Computed values

r2SCAN+rVV10 run on TiFe₅Si₂ (space group R3̄m, No. 166) finished: ΔHf = -0.34 eV per atom
a fit to the RPA's screening (on r2SCAN's bands) run on cesium monosilicide (space group C2/c, No. 15) finished: reciprocal screening length = 1.10 Å⁻¹
DFT (r2SCAN) run on Pt2Be (space group Cmcm) finished: density = 17.26 g/cm^3, cohesive energy per atom = 5.57 eV per atom, density of states at the Fermi energy = 0.384 per eV per atom
DFT-PBE run on CsLi₂Au₂ (space group I4/mmm, No. 139) finished: atomic volume = 27.7 Å³ per atom
DFT (r2SCAN) run on RaBa₂WO₆ (space group I4/m, No. 87) finished: net spin moment = 0.00 μB per atom
r2SCAN+rVV10 run on Ba₂LaCuSe₄ (space group Cmc2₁, No. 36) finished: density = 5.50 g/cm^3, decomposition energy ΔEd (compound minus competing phases) = 41 meV atom⁻¹, cohesive energy per atom = 4.92 eV per atom
DFT (r2SCAN) run on Mo2Be10C7 (space group R-3m) finished: density = 4.31 g/cm^3, decomposition energy ΔEd (compound minus competing phases) = 1 meV atom⁻¹, cohesive energy per atom = 5.66 eV per atom
r2SCAN+U run on Cd₂CoO₄ (space group Fddd, No. 70) finished: density = 6.18 g/cm^3, decomposition energy ΔEd (compound minus competing phases) = 146 meV atom⁻¹
r2SCAN+rVV10 run on Cs2CoMnF6 (space group I4/mmm) finished: conduction-band-edge exchange splitting ΔEex = 2.30 eV
r2SCAN+rVV10 run on Na₂H₂S₃O₁₀F₂ (space group P1, No. 1) finished: atomic volume = 13.1 Å³ per atom
DFT-PBE run on CsK₂Ag₃Bi₂ (space group R3̄m, No. 166) finished: atomic volume = 35.3 Å³ per atom
DFT-PBE run on LaNi4B4 (space group P42/n) finished: density = 6.94 g/cm^3, decomposition energy ΔEd (compound minus competing phases) = 78 meV atom⁻¹, cohesive energy per atom = 5.75 eV per atom, density of states at the Fermi energy = 0.38 per eV per atom
DFT (r2SCAN) run on LaPd₂Ga₃ (space group P6/mmm, No. 191) finished: density = 8.42 g/cm^3, density of states at the Fermi energy = 0.39 per eV per atom
DFT-PBE run on Rb₂GeBr₆ (space group Fm3̄m, No. 225) finished: atomic volume = 35.0 Å³ per atom
DFT (r2SCAN) run on CsPSO₆ (space group P2₁/m, No. 11) finished: net spin moment = 0.00 μB per atom
r2SCAN+U run on zircon-type holmium chromate (remark: 4f levels left out) finished: volume expansion upon Li insertion = 3.2 %, average lithium insertion voltage = 2.48 V, mean binding energy of lithium in the interstices = 2.48 eV per atom, moles of Li atoms taken up per mole of host formula units = 0.5, energy of the Li-filled structure relative to competing phases = 75 meV atom⁻¹
hybrid DFT (HSE06) run on LiBaBi (space group P6₃/mmc, No. 194) finished: computed band-gap energy = 1.13 eV
hybrid DFT (HSE06) run on Li3AlF6 (space group R3) finished: ΔHf = -3.36 eV per atom [experimental value: Li3AlF6 (B): formation enthalpy = -808.7 kcal/mol (298 K)]
DFT (r2SCAN) run on EuBe2P2 (space group P-3m1) finished: net spin moment = 1.40 μB per atom
r2SCAN+rVV10 run on PbCr₂S₄ (space group P2/m, No. 10) finished: FM stabilisation energy against the most favourable competing order = 6 meV per magnetic atom
PBE force theorem, Monte Carlo run on MnCoP (space group Pnma, No. 62), transition: Curie finished: TC (magnetic force theorem) = 845 K [experimental value: Curie temperature = 583 K]
r2SCAN+rVV10 run on RbAg₃S₂ (space group C2/m, No. 12) finished: computed band-gap energy = 0.55 eV
DFT (r2SCAN) run on NpAu₂Si₂ (space group I4/mmm, No. 139) finished: density = 12.12 g/cm^3, decomposition energy ΔEd (compound minus competing phases) = -71 meV atom⁻¹, cohesive energy per atom = 4.63 eV per atom, density of states at the Fermi energy = 0.26 per eV per atom
DFT (r2SCAN) run on Cs2SrCaH6 (space group Fm-3m) finished: ΔHf = -0.50 eV per atom
r2SCAN+rVV10 run on SrCeF₆ (space group Amm2, No. 38) finished: density = 5.24 g/cm^3, decomposition energy ΔEd (compound minus competing phases) = 39 meV atom⁻¹, cohesive energy per atom = 5.55 eV per atom
hybrid DFT (HSE06) run on Lu3ZnP3S (space group R3m) finished: computed smallest valence-to-conduction band separation at the same k-point = 1.66 eV
r2SCAN+U run on KFePdF₆ (space group Imma, No. 74) finished: atomic volume = 16.1 Å³ per atom
DFT (r2SCAN) run on Cu₃Ni₂O₅ (space group P1, No. 1) finished: density = 6.76 g/cm^3, cohesive energy per atom = 4.41 eV per atom
DFT-PBE run on NdIr₄B₄ (space group P4₂/n, No. 86) finished: density = 13.47 g/cm^3, decomposition energy ΔEd (compound minus competing phases) = -58 meV atom⁻¹, density of states at the Fermi energy = 0.29 per eV per atom
DFT (r2SCAN) run on SrEuS₂ (space group R3̄m, No. 166) finished: density = 4.74 g/cm^3, decomposition energy ΔEd (compound minus competing phases) = 13 meV atom⁻¹, cohesive energy per atom = 4.92 eV per atom, density of states at the Fermi energy = 0.22 per eV per atom
r2SCAN+U run on Li3Mn2Ga3O8 (space group Pm) finished: ΔHf = -2.17 eV per atom
r2SCAN+rVV10 run on In₆RhCl₃ (space group R3̄c, No. 167) finished: density = 5.23 g/cm^3, decomposition energy ΔEd (compound minus competing phases) = 209 meV atom⁻¹, cohesive energy per atom = 3.12 eV per atom, density of states at the Fermi energy = 0.09 per eV per atom